According to r²SCAN, an O atom (bonded to 1 In and 3 Zn; 3.01 Å from the defect) at an O vacancy holding two H (charge +2; as one H on metal and a hydroxyl; the missing O was bonded to 1 Ga and 3 Zn; nearest metals Ga at 1.6 Å, Zn at 2.1 Å, Zn at 2.1 Å, Zn at 2.6 Å and In at 3.4 Å) in non-crystalline In–Ga–Zn oxide with [In]:[Ga]:[Zn] = 1:3:6 (remark: such values missed their lab check; a learned potential made the glass) has a nuclear quadrupole coupling constant C_Q of ¹⁷O of 2.25 MHz and a η<sub>Q</sub> of 0.71.
At the r²SCAN level, an O atom (bonded to 2 In and 2 Zn; 2.88 Å from the defect) at interstitial H (charge -1; as a hydroxyl; nearest metals Zn at 2.4 Å, Zn at 2.5 Å, Zn at 2.5 Å, Zn at 2.6 Å and In at 3.0 Å) in non-crystalline In-Zn oxide of metal composition In:Zn = 2:1 (remark: such values missed their lab check; a learned potential made the glass; it may ionize in a larger cell; metals trap two of the electrons, and in HSE06 such forms are almost never as stable as charge +1) shows a nuclear quadrupole coupling constant C_Q of ¹⁷O of -2.44 MHz and a η<sub>Q</sub> of 0.55.
According to LAK on r²SCAN geometries, an O atom (bonded to 1 In, 1 Ga and 2 Zn; 3.08 Å from the defect) at an O vacancy holding one H (charge -1; as H on metal; the missing O was bonded to 2 In and 1 Ga; nearest metals Ga at 2.0 Å, In at 2.4 Å, In at 2.4 Å, Zn at 3.1 Å and Ga at 3.1 Å) in non-crystalline In–Ga–Zn oxide with [In]:[Ga]:[Zn] = 2:1:3 (remark: such values missed their lab check; a learned potential made the glass; it may ionize in a larger cell; metals trap two of the electrons, and in HSE06 such forms are almost never as stable as charge +1; includes a lasting rearrangement of the glass) has a nuclear quadrupole coupling constant C_Q of ¹⁷O of 1.70 MHz.
According to r²SCAN, an O atom (neighbours Ga at 1.81 Å (which has 4 O), Zn at 1.92 Å (4 O), Zn at 2.01 Å (4 O); 3.58 Å from the defect) at an O vacancy holding one H (charge -1; as H on metal; the missing O was bonded to 2 Ga and 2 Zn; nearest metals Ga at 1.7 Å, Zn at 2.1 Å, Ga at 2.3 Å, Zn at 2.4 Å and Zn at 2.8 Å) in non-crystalline Ga-Zn oxide of metal composition Ga:Zn = 1:1 (remark: such values missed their lab check; a learned potential made the glass; it may ionize in a larger cell; metals trap two of the electrons) has a nuclear quadrupole coupling constant C_Q of ¹⁷O of 5.42 MHz and a η<sub>Q</sub> of 0.25.
At the r²SCAN level, an O atom (bonded to 2 In and 1 Ga; 3.13 Å from the defect) at interstitial H (charge -1; as a hydroxyl; nearest metals In at 2.5 Å, In at 2.7 Å, In at 2.8 Å, In at 3.2 Å and In at 3.3 Å) in non-crystalline In–Ga–Zn oxide with [In]:[Ga]:[Zn] = 4:1:1 (remark: such values missed their lab check; a learned potential made the glass; metals trap two of the electrons, and in HSE06 such forms are almost never as stable as charge +1; includes a lasting rearrangement of the glass) shows a nuclear quadrupole coupling constant C_Q of ¹⁷O of 5.44 MHz and a η<sub>Q</sub> of 0.49.
According to HSE06 on r²SCAN geometries, an O atom (bonded to 2 In and 2 Zn at 1.99 to 2.20 Å) in non-crystalline In-Zn oxide of metal composition In:Zn = 1:1 (defect-free quenched configuration #6) (remark: such values missed their lab check; a learned potential made the glass) has a nuclear quadrupole coupling constant C_Q of ¹⁷O of 1.88 MHz.
At the HSE06 on r²SCAN geometries level, an O atom (bonded to 1 Ga and 2 Zn; to 1 Ga and 3 Zn without the defect; 3.34 Å from the defect) at an O vacancy (charge +2; the missing O was bonded to 1 In and 2 Ga; nearest metals Ga at 2.4 Å, In at 2.5 Å, Ga at 3.4 Å, In at 3.4 Å and Ga at 3.4 Å) in amorphous In-Ga-Zn oxide (In:Ga:Zn = 2:3:1) (remark: such values missed their lab check; a learned potential made the glass; includes a lasting rearrangement of the glass) shows a nuclear quadrupole coupling constant C_Q of ¹⁷O of 5.28 MHz.
According to r²SCAN, an O atom (bonded to 3 Ga; 3.30 Å from the defect) at interstitial H (charge -1; as H on metal; nearest metals Ga at 1.6 Å, Zn at 2.4 Å, Ga at 2.8 Å, Zn at 2.9 Å and Ga at 3.0 Å) in non-crystalline In–Ga–Zn oxide with [In]:[Ga]:[Zn] = 1:4:1 (remark: such values missed their lab check; a learned potential made the glass; usually not the lowest form at this charge) has a nuclear quadrupole coupling constant C_Q of ¹⁷O of 5.20 MHz and a η<sub>Q</sub> of 0.46.
According to r²SCAN, an O atom (bonded to 2 In and 1 Ga; 3.02 Å from the defect) at an O vacancy (charge +2; the missing O was bonded to 3 In and 1 Ga; nearest metals In at 2.3 Å, Ga at 2.4 Å, In at 2.6 Å, In at 2.8 Å and In at 3.8 Å) in amorphous In-Ga oxide (In:Ga = 1:1) (remark: such values missed their lab check; a learned potential made the glass) has a nuclear quadrupole coupling constant C_Q of ¹⁷O of 4.99 MHz and a η<sub>Q</sub> of 0.50.
At the HSE06 on r²SCAN geometries level, an O atom (of a hydroxyl; neighbours In at 2.19 Å (which has 6 O), In at 2.20 Å (6 O), In at 2.34 Å (4 O); H at 0.974 Å; 0.97 Å from the defect) at interstitial H (charge -1; as a hydroxyl; nearest metals In at 2.5 Å, Ga at 2.6 Å, In at 2.6 Å, In at 2.7 Å and In at 3.3 Å) in non-crystalline In-Ga oxide of metal composition In:Ga = 2:1 (remark: such values missed their lab check; a learned potential made the glass; metals trap two of the electrons, and in HSE06 such forms are almost never as stable as charge +1) shows a nuclear quadrupole coupling constant C_Q of ¹⁷O of -5.60 MHz and a η<sub>Q</sub> of 0.61.
According to HSE06 on r²SCAN geometries, an O atom (bonded to 4 In; 3.49 Å from the defect) at an O vacancy (charge +2; the missing O was bonded to 2 In and 2 Zn; nearest metals Zn at 2.2 Å, In at 2.5 Å, Zn at 2.6 Å, In at 2.7 Å and Zn at 3.6 Å) in non-crystalline In–Ga–Zn oxide with [In]:[Ga]:[Zn] = 3:1:1 (remark: such values missed their lab check; a learned potential made the glass) has a nuclear quadrupole coupling constant C_Q of ¹⁷O of 3.68 MHz.
According to LAK on r²SCAN geometries, an O atom (bonded to 3 Zn; to 4 Zn without the defect; 2.69 Å from the defect) at an O vacancy (charge +2; the missing O was bonded to 4 Zn; nearest metals Zn at 1.9 Å, Zn at 2.0 Å, Zn at 2.3 Å, Zn at 2.4 Å and Ga at 2.9 Å) in non-crystalline Ga-Zn oxide of metal composition Ga:Zn = 1:5 (remark: such values missed their lab check; a learned potential made the glass) has a nuclear quadrupole coupling constant C_Q of ¹⁷O of 2.79 MHz.
According to r²SCAN, an O atom (bonded to 2 In and 1 Ga; 3.44 Å from the defect) at an O vacancy (charge 0; the missing O was bonded to 1 In and 2 Ga; nearest metals Ga at 1.5 Å, In at 1.9 Å, Ga at 2.4 Å, In at 3.2 Å and Ga at 3.6 Å) in non-crystalline In-Ga oxide of metal composition In:Ga = 1:2 (remark: such values missed their lab check; a learned potential made the glass) has a nuclear quadrupole coupling constant C_Q of ¹⁷O of 5.18 MHz and a η<sub>Q</sub> of 0.30.
At the r²SCAN level, an O atom (neighbours Ga at 1.87 Å (which has 5 O), In at 2.04 Å (4 O), In at 2.07 Å (6 O); 2.73 Å from the defect) at interstitial H (charge -1; as H on metal; nearest metals Ga at 1.6 Å, In at 2.0 Å, In at 3.3 Å, Ga at 3.4 Å and Ga at 3.5 Å) in non-crystalline In-Ga oxide of metal composition In:Ga = 1:5 (remark: such values missed their lab check; a learned potential made the glass; usually not the lowest form at this charge) shows a nuclear quadrupole coupling constant C_Q of ¹⁷O of 6.14 MHz and a η<sub>Q</sub> of 0.28.
According to r²SCAN, an O atom (bonded to 2 In, 1 Ga and 1 Zn; to 1 In, 1 Ga and 1 Zn without the defect; 2.66 Å from the defect) at an O vacancy with one H 2.5 Å away (charge -1; as H on metal; the missing O was bonded to 2 In, 1 Ga and 1 Zn; the metals nearest to the vacant site are In at 1.8 Å, In at 1.9 Å, Ga at 2.3 Å, Zn at 2.5 Å and Zn at 3.7 Å) in amorphous In-Ga-Zn oxide (In:Ga:Zn = 1:3:2) (remark: such values missed their lab check; a learned potential made the glass; metals trap two of the electrons, and in HSE06 such forms are almost never as stable as charge +1) has a nuclear quadrupole coupling constant C_Q of ¹⁷O of -2.84 MHz and a η<sub>Q</sub> of 0.33.
At the LAK on r²SCAN geometries level, an O atom (neighbours Ga at 1.83 Å (which has 4 O), Zn at 1.92 Å (4 O), Zn at 1.92 Å (4 O); 3.45 Å from the defect) at an O vacancy (charge +2; the missing O was bonded to 4 Zn; nearest metals Zn at 2.2 Å, Zn at 2.5 Å, Zn at 2.6 Å, Ga at 3.3 Å and Ga at 3.6 Å) in amorphous In-Ga-Zn oxide (In:Ga:Zn = 1:1:2) (remark: such values missed their lab check; a learned potential made the glass) shows a nuclear quadrupole coupling constant C_Q of ¹⁷O of 4.10 MHz and a η<sub>Q</sub> of 0.36.